crystal  symmetry  case  method  remark  result
aqueous cleavage of the Ge-S bond of Ge(OH)3-SGeH3 (a cluster model of sulfur-passivated germanium) by OH⁻  -  3 further explicit waters, etchant at 1 mol/L, associative path  ωB97M-V/SMD//B3LYP-D4  this method missed its lab check  gas-phase electronic component of the free-energy barrier at 25 °C 27.9 kJ mol⁻¹; continuum solvation term of the activation Gibbs energy ΔG‡ at 25 °C 12.4 kJ mol⁻¹; contribution of the zero-point energy change to the free energy of activation at 25 °C -2.4 kJ mol⁻¹; finite-temperature enthalpy correction to the Gibbs free energy barrier (without ZPVE) at 25 °C -2.8 kJ mol⁻¹; entropy correction (-TΔS) to the Gibbs activation energy at 25 °C 7.4 kJ mol⁻¹
reaction CoCl2(g) → Co(s) + Cl2(g)  -  -  ωB97M(2) with measured sublimation enthalpies  the same calculation in ωB97M-V missed its lab check  enthalpy of reaction at 298 K 1.14 eV
the gas-phase dissociative ionization e⁻ + Y(SMe)3 → Y(SMe)2⁺ + SMe + 2 e⁻  -  -  B2GP-PLYP-D3(BJ)//ωB97X-D3(BJ)  not checked against measurements  thermochemical threshold at 0 K 9.66 eV
N dangling bond (backed by three Ga) with added H near the interface of SiO2 on the polar faces of GaN  -  1.0 Å into the GaN from interface 2, the N face, (000-1), of GaN against SiO2  HISS  one site in one model; shallow levels aren't counted; a lower structure may be missing  stable charge state q for EF anywhere in the GaN band gap 0.00 e
NiCp adsorbed on Al/Ni-terminated NiAl(110) precovered with 12.2 Al per nm²  -  1.64 nm² cell  optB88-vdW//rev-vdW-DF2  the same calculation in rev-vdW-DF2 missed its lab check on clean surfaces; the clean surface's cell may differ in width; it binds differently on the clean surface  adsorption energy relative to that on the clean surface (positive = destabilized) -0.81 eV
wurtzite BeO  P6_3mc  H interstitial, charge -1, no free-carrier scattering, 1e20 defects/cm³, averaged over directions  HSE06 (partly with r²SCAN force constants) + T-matrix and Boltzmann transport  the same calculation in r2SCAN missed its lab check on dopants that give free carriers; the defect's scattering is probably a little low  lattice thermal conductivity κL at 200 K 341 W/m·K; lattice thermal conductivity κL at 400 K 158 W/m·K; lattice thermal conductivity κL at 600 K 109 W/m·K
gas-phase reaction W(OtBu)6 → W(OH)(OtBu)5 + Me2C=CH2  -  -  PBE0-D3(BJ)//ωB97M-V  not checked against measurements  enthalpy of activation, ΔH‡, at T = 298 K for one step 189.8 kJ mol⁻¹
gaseous SnMe2(OMe)2  -  name: dimethoxodimethyltin  ωB97M-V//ωB97X-D3(BJ)  -  E(cation, optimized) − E(cation, neutral geometry) -0.78 eV
amorphous GaZnO_x (Ga/Zn = 5/1)  -  Ga atom (bonded to 5 O at 1.81 to 2.10 Å), defect-free, quenched sample 2  HSE06 on r²SCAN geometries  such values missed their lab check; a learned potential made the glass  ⁷¹Ga quadrupole coupling constant (C_Q) -19.6 MHz
Si–O scission in Si(OH)3-OH by HCl(aq)  -  3 further explicit waters, etchant at 1 mol/L, its parts already together, associative path  PBE0-D3(BJ)/SMD//B3LYP-D4  this method missed its lab check  Gibbs energy of activation at 25 °C taken as the largest increase from the reactants or any preceding minimum 78.8 kJ mol⁻¹; log10 of the per-bond transition state theory rate in s⁻¹ at 25 °C with 1 M preformed etchant complex -1.0
H2O(ads) on clean Al(111)  -  coverage 0.91 per nm², intact  r²SCAN+rVV10  -  minimum O-Al distance between adsorbate O and surface Al 2.09 Å; maximum change in O–H bond length upon adsorption 0.011 Å
gaseous Os(OH)3  -  name: trihydroxoosmium  binary-encounter-Bethe (BEB) theory on Hartree-Fock orbitals with an ωB97M-V threshold  not checked against measurements; Hartree-Fock's electronic state may differ from DFT's  maximum of the total ionization cross section σ_ion(E) for electron collisions 10.6 Å²; incident electron energy at maximum ionization cross section 89 eV
interstitial Sn impurity in hydrogenated silicon carbonitride dielectric (amorphous SiCN:H, [H] = 39 at.%)  -  Fermi level at mid-gap  r2SCAN  not checked against measurements; the glass is a bond-switching model; no lower charge was tried  most stable charge state 0.00 e
Al7BN8  Cm  As incorporated on the B sublattice, an ordered alloy  r2SCAN  this charge state isn't settled  Bader charge on As for defect charge state q = -4 -0.82 e
beta-Si3N4  -  native Si interstitial, net spin 1 μB at charge -1 and 0 μB at charge -2  HISS + one-dimensional multiphonon theory with HSE06 coupling  other routes probably dominate; depends on where the coupling is taken; such values missed their lab check badly, and real capture can be far faster  electron capture cross-section σn at 300 K via direct multiphonon emission, defect charge q = -1 before capture 9.4e-21 cm²
oxygen at a Σ19 [1-10](116) symmetrical tilt grain boundary in body-centered cubic molybdenum  -  1.63 solute atoms per nm²  RPBE  the same calculation in r2SCAN missed its lab check  most negative segregation energy among the sites, from the most stable site in bulk Mo (negative = attractive) -2.53 eV